Compound	Space group	Case	Theory	Remark	Result	experimental value
rhombohedral Bi1 O3 Ru1	R3c	uniaxial strain ∥ [0001]: +2.4%	MACE-MPA-0 (machine-learned potential)	-	V/N 12.9 A^3/atom	-
ordered In₀.₅Ga₀.₅S	-	two-dimensional crystal, at the lattice parameters of InGaSe₂	PBE	-	avg. NN distance r_NN 2.509 Å; distance between the outermost atomic planes 4.764 Å; ⟨d_NN⟩ (S site, 3-fold coordination) 2.509 Å	-
trigonal Al1 O3 Y1	P3m1	-	PBEsol	-	incompressibility 100 GPa	Al1 O3 Y1 (Pnma): bulk modulus 192 GPa
Zn2NCl	P3m1	-	LDA	without LO-TO splitting	top zone-centre optical mode 626 1/cm	-